Calculated properties

When As4 Pd1 Se8 Tl2 (C2/c) is calculated with HSE06 hybrid DFT, the calculated VBM–CBM gap is 0.9 eV.
When Ga5 La3 O12 (Ia$\bar{3}$d) (temperature: 300) is calculated with Boltzmann equation in PET-MAD, on a structure that the potential relaxed and DFT didn't, the average phonon thermal conductivity at 300 K from Boltzmann transport with an ML potential is 6.72 W m⁻¹ K⁻¹, the κ$_{ph}$ at 300 K along the most thermally conductive direction, from the BTE using a machine learning potential (MLP) is 6.72 W m⁻¹ K⁻¹, the lowest directional lattice thermal conductivity at 300 K from the Boltzmann transport equation with a machine-learning interatomic potential is 6.72 W m⁻¹ K⁻¹, the κ$_L$,max/κ$_L$,min at 300 K (MLIP, BTE) is 1.00, the average lattice thermal conductivity without isotope scattering at 300 K from the Boltzmann transport equation with a machine-learned interatomic potential is 6.72 W m⁻¹ K⁻¹ and the average phonon linewidth as a percentage of frequency at 300 K from a BTE calculation with a machine learning potential (MLP) is 1.98 %.